Be$_4$Au$_3$Pd [Im$\bar{3}$m] by r2SCAN -> crystallographic density D$_x$ 12.30 g/cm3, ΔE vs. competing phases 30 meV per atom, cohesive energy E$_c$ 3.91 eV per atom, DOS at the Fermi level 0.25 per eV per atom
TiP-type HfP by r2SCAN -> current spin polarisation (positive for majority spin) 0.00 %, lowest plasma frequency ω$_p$ along any direction 2.49 eV, largest plasma energy ħω_p along any direction 3.65 eV, resistivity–MFP product 25.9 10⁻¹⁶ Ω m², product of bulk resistivity and mean free path along the most favourable axis 22.2 10⁻¹⁶ Ω m², ρ$_{0λ}$ along the worst transport axis 39.2 10⁻¹⁶ Ω m²
cubic Mg$_2$Ge by r2SCAN -> compression modulus 56 GPa; vs experimental value: bulk modulus 54.6 GPa (Voigt average from measured stiffnesses)
Rh$_3$HfB [Pm$\bar{3}$m] by r2SCAN -> enthalpy of formation -0.8 eV per atom
LiInSi2N4 [I-4] by DD-r2SCANH with spin-orbit coupling -> E$_g$^dir − E$_g$ (DD-r2SCANH) 0.38 eV
InRh$_3$Mg$_3$ (01$\bar{1}$2) [R$\bar{3}$m] by r2SCAN -> surface energy per unit area 1.6 J m⁻²
Ta$_5$CN$_4$ [P$\bar{6}$m2] by r2SCAN -> shear modulus of elasticity 244 GPa, Young modulus 592 GPa
Ni$_{10}$Si$_3$O$_{16}$ [R$\bar{3}$m] by HSE06 -> theoretical E$_{gap}$ 4.5 eV
MoTaO$_4$ [I4$_1$md] by HSE06, on the structure from r2SCAN+U, of the electrons alone, at long wavelengths -> optical refractive index 2.378, optical birefringence 0.114
HfCdN$_2$ [R$\bar{3}$m] by r2SCAN -> shear modulus of elasticity 74 GPa, Young modulus 197 GPa
AuLaBa$_2$O$_6$ [R$\bar{3}$] by r2SCAN -> magnetic moment 0.0 Bohr magnetons per atom
Ba2HgTe3 [Pnma], temperature: 900, bands: hse06, carriers: holes, doping: 19 by AMSET without the carriers' screening of phonons (r2SCAN's bands fitted to HSE06's, with spin-orbit coupling) -> AMSET-calculated hole mobility μ$_h$ at 900 K 2 cm²/(V s), μ$_h$ (AMSET, 900 K, second-best axis) 2 cm²/(V s), Fröhlich scattering fraction for holes in the impurity-free crystal at 900 K 99 %, 1/τ$_{POP}$ (holes, pure crystal, 900 K) 601.0 per ps, AMSET-calculated mobility at 900 K for a hole concentration of 10¹⁹ cm⁻³ 2 cm²/(V s), p-type conductivity at p = 10¹⁹ cm⁻³ and 900 K (AMSET) 3 S/cm
Ir$_3$NiGe$_4$ (111) [Pm], nonmagnetic calculation by r2SCAN -> surface energy per unit area 1.7 J m⁻²
B1 SrTe by r2SCAN's bands fitted to HSE06's (with spin-orbit coupling) -> HSE06+SOC band gap of the bands used 2.15 eV
Bi$_2$Ge$_2$O$_7$ [P2$_1$/c] by r2SCAN -> magnetic moment 0.0 Bohr magnetons per atom
Zn2SiS2 [Imm2], temperature: 300 by r2SCAN -> lattice contribution to the thermal conductivity at 300 K, maximized over direction (Boltzmann equation, r2SCAN functional) 13.76 W m-1 K-1, Tr(κ$_L$)/3 of the isotopically pure material at 300 K (BTE, r2SCAN functional) 13.00 W m-1 K-1, four-phonon scattering fraction for heat-carrying modes at 300 K from the Boltzmann transport equation with r2SCAN 9.6 %, phonon mean free path at 50% cumulative lattice thermal conductivity at 300 K (BTE, r2SCAN) 249.0 nm, lattice contribution to the thermal conductivity along a at 300 K (Boltzmann transport, r2SCAN functional) 13.76 W m-1 K-1, b-axis lattice thermal conductivity at 300 K from the Boltzmann transport equation with r2SCAN 11.01 W m-1 K-1